WC predicts that SnZrHfO6 [P3m1, No. 156] (external pressure of 7.5 GPa) has a calculated E_gap of 2.69 eV.
GW (G₀W₀@PBE) predicts that NiLi2H4 [I4/mmm, No. 139] (same cell size and shape as Li2PdH4) has a calculated E_gap of 1.55 eV.